First-principles data

LaAgS2O8 in P-1, #2
functional: r²SCAN+SOC
valence-band spin splitting Δv: 0.00 meV
linear spin-splitting coefficient for holes: 0.00 eV Å
conduction-band spin splitting: 0.00 meV
linear spin-splitting coefficient of the conduction band: 0.00 eV Å

KPbCrF6 in P-31c
functional: r²SCAN+U
magnetisation μ0M: 0.24 T

GaIr4Nb3 in P4/mmm, #123, recoil-free γ-ray resonance absorption by iridium-193
functional: r²SCAN
mean IS (vs. metallic Ir): 0.67 mm/s

NiZnGa4 in P4/mcc
functional: r²SCAN
partial DOS of Ni 3d states at EF per eV and Ni atom: 0.48
partial DOS of Zn 3d states at EF per eV and Zn atom: 0.012
partial DOS of Ga 4s states at EF per eV and Ga atom: 0.078
partial DOS of Ga 4p states at EF per eV and Ga atom: 0.28

Ti6Rh2N in P21/c
functional: r²SCAN
Im ε_inter at ħω = 3 eV: 18
Im ε_inter at ħω = 5 eV: 8.3

AgNi3Ca2Sb4 in P-4m2, #115
functional: r²SCAN
450 nm reflectance: 42 %
550 nm reflectance: 29 %
633 nm reflectance: 41 %
650 nm reflectance: 44 %

HoTbNCl3 in C2/m, #12
functional: r²SCAN+rVV10
cell volume per atom: 22 Å3/atom

C20H18OS in P21
functional: r²SCAN+rVV10
cell volume per atom: 9 Å3/atom

Y3Os4Si12 in Cmce
functional: r²SCAN
remark: metallic, and in good metals electrons carry most of the heat
K/μ: 1.57
compressional wave velocity: 6.50 km/s
shear wave velocity: 3.82 km/s
average speed of sound: 4.23 km/s
Debye temperature θD: 499 K
κL,min: 1.2 W m⁻¹ K⁻¹

Pu2RbCs3Br9 in C2/m, #12
functional: r²SCAN+U
average Bader charge of Cs: 0.89 e
average Bader charge of Rb: 0.86 e
average Bader charge of Pu: 1.73 e
average Bader charge of Br: -0.78 e

Ga2La8Si in C2/m, #12
functional: r²SCAN
color coordinate L*: 83
colour parameter a*: -1
CIE b*: 1
C*: 1

Fe9Hf2Sc in R-3m, #166
functional: r²SCAN
K0: 151 GPa

BeZnS2 in R3m, #160
functional: r²SCAN
average Bader volume of Zn: 12.4 Å^3
average Bader volume of Be: 2.2 Å^3
average Bader volume of S: 26.7 Å^3

Al8Y3Sr in P3m1, #156
functional: r²SCAN
electronic DOS at the Fermi energy: 0.59 per eV per atom

Ba4SbPCl2 in P2/m, #10, recoil-free γ-ray resonance absorption by antimony-121
functional: r²SCAN+rVV10
isomeric shift of Sb referred to InSb: 1.16 mm/s
quadrupole coupling eQV_zz at the Sb site: -2.48 mm/s
principal EFG component Vzz at the Sb site: 5.65 ×10²¹ V/m²
EFG asymmetry (Sb): 0.27

Cu4PtHf in F-43m, #216
functional: r²SCAN
small-sphere absorption in water over the 400–700 nm range: 11 μm²/μm³
small-sphere absorption in water over the 700–1350 nm range: 9.8 μm²/μm³